Computed values

1. trigonal Hf6C5N (#164): LAK (remark: doubtful: it includes the strain energy of another functional's geometry) heat of formation -1.25 eV atom⁻¹
2. monoclinic Ni-Al compound NiAl2 (#11), [100], [010] shear strain component = +2.25%: DFT (PBEsol) computed energy band gap 0.00 eV
3. trigonal Zn3SeTe2 (#164): DFT (PBE) heat of formation -0.23 eV atom⁻¹
4. orthorhombic MgCu2ZnO4 (magnesium copper zinc oxide) (#47): MACE-MPA-0 (machine-learned potential) B_0 171 GPa
5. K2MgHgBr6 (P4/mmm), at 4.5 GPa: DFT (PBEsol) cell length a 5.169 Å, cell parameter along the c axis 10.46 Å, mass density 4.652 g/cc, average distance from each atom to its closest neighbor 2.758 Å, mean distance d_avg of the 6 nearest atoms from the Mg site 2.557 Å
6. HfS2 (hafnium sulfide), 2D form: PW91 IP 6.47 eV
7. Ta3Ti (Cmmm): DFT (PBE) average DOS within approximately ±0.2 eV of the Fermi level 1.668 states/eV per atom, average Fermi velocity 3.324 10⁵ m/s
8. orthorhombic ScBa2TaO6 (scandium barium tantalum oxide) (#25): MACE-MPA-0 (machine-learned potential) (remark: without LO-TO splitting) highest-frequency Γ mode without LO–TO splitting 734 cm⁻¹
9. orthorhombic ordered Zr0.5Ti0.5O2 (#65), +0.75% [001] uniaxial strain: DFT (PBE) minimum optical phonon frequency ω_min at the Γ point (imaginary modes negative) -222.8 cm⁻¹
10. C15 NbCr2 (Fd-3m), +3% biaxial strain in the (001) plane: r2SCAN+rVV10 average DOS within approximately ±0.2 eV of the Fermi level 0.896 states/eV per atom
11. tetragonal Hf2Si2SeS (#99), +0.5% [001] uniaxial strain: DFT (PBE) cell length a 3.555 Å, cell parameter along the c axis 8.396 Å, mass density 8.204 g/cc, average distance from each atom to its closest neighbor 2.641 Å, min. Se–1NN distance 2.738 Å, longest Se bond length in the first coordination shell 2.738 Å
12. NiAs-type NiTe, -1.5% (0001) biaxial strain, out-of-plane dimension fixed: DFT (PBEsol) average DOS within approximately ±0.2 eV of the Fermi level 0.575 states/eV per atom, strain energy 7.443 meV atom⁻¹, average of the two in-plane principal stresses (tension taken as positive) -4.580 GPa
13. rhombohedral AlBN2 (#160), +0.5% [0001] uniaxial strain: PBEsol+D3(BJ) computed energy band gap 2.97 eV
14. tetragonal Sn2GeC (#115), +2% (001) biaxial strain, out-of-plane dimension fixed: DFT (PBE) average DOS within approximately ±0.2 eV of the Fermi level 0.191 states/eV per atom, average Fermi velocity 3.607 10⁵ m/s, strain energy 8.029 meV atom⁻¹, average of the two in-plane principal stresses (tension taken as positive) 2.818 GPa
15. monoclinic IrPtGeSi (#11), -4.5% [010] uniaxial strain: MS2 average DOS within approximately ±0.2 eV of the Fermi level 0.198 states/eV per atom
16. WC-type ZrS (P-6m2): r2SCAN meta-GGA (remark: doubtful) average DOS within approximately ±0.2 eV of the Fermi level 0.083 states/eV per atom
17. rhombohedral Hf2Zr2VN5 (hafnium zirconium vanadium nitride) (#166): DFT (PBEsol) cell length a 3.157 Å, cell parameter along the c axis 38.16 Å, mass density 9.989 g/cc, average distance from each atom to its closest neighbor 2.203 Å
18. monoclinic ordered Cd0.75Zn0.25S (#6), +1% (001) biaxial strain, out-of-plane dimension fixed: Stillinger-Weber (force field) strain energy 2.359 meV atom⁻¹, average of the two in-plane principal stresses (tension taken as positive) 1.583 GPa
19. trigonal ordered HgS0.75Se0.25 (#156): MACE-MPA-0 (machine-learned potential) polycrystalline shear modulus in the Voigt-Reuss-Hill approximation 13.97 GPa, Young's modulus (Voigt–Reuss–Hill average) 38.00 GPa, C11 64.67 GPa, C12 38.62 GPa, C13 30.98 GPa, C33 78.39 GPa
20. tetragonal Sn2HfTiO6 (tin hafnium titanium oxide) (#107): RPBE harmonic mean of the directional hole effective masses 0.481 m0
21. rock-salt VO: DFT (PBE) N(E_F) 1.095 states/eV per atom, average Fermi velocity 4.643 10⁵ m/s
22. tetragonal PbGeSi14 (#111): DFT (PBEsol) heat of formation 0.09 eV atom⁻¹
23. β-GaN: DFT-LDA CBM effective mass 0.16 m0 [measured: electron mass 0.15 m_e (zincblende, band edge)]
24. tetragonal PbTiO3 (#99), +1% (110) biaxial strain: DFT (PBEsol) ε_⊥ (normal to the (110) plane) -0.534 %